DFT results

HSE06 predicts that BiBaCsPoO6 [F-43m, cubic] has a mean atomic volume of 17 Å3/atom.